Calculated properties

Formula, Symmetry, System, Theory, Remark, ω_max(Γ) [cm⁻¹]
Hg4BeS4Se, R3m, -, PBEsol, without LO-TO splitting, 589
ScIn2AuO6, P-1, -, PBEsol, without LO-TO splitting, 644
HfCuSn, P63mc, -, HSE06, without LO-TO splitting, 206
Y3CuSnS7, P63, "(0001) biaxial strain, ε = +3%", r2SCAN, without LO-TO splitting, 401